DFT results

At the LDA level, MnP-type NiSi shows a G-modulus of 92 GPa and a Young's modulus E of 238 GPa. In the lab, NiSi (Pnma) shows a Young's modulus of 132 GPa (average in polycrystalline thin film).
According to r²SCAN, Li4GeO4 (Cmcm) has a G-modulus of 54 GPa and a Young's modulus E of 135 GPa.
At the r²SCAN level, BaBi₃ (Pm3̄m) shows a G-modulus of 17 GPa and a Young's modulus E of 44 GPa.
According to r²SCAN+rVV10, LiSc2O3 (Cmmm) has a G-modulus of 122 GPa and a Young's modulus E of 298 GPa.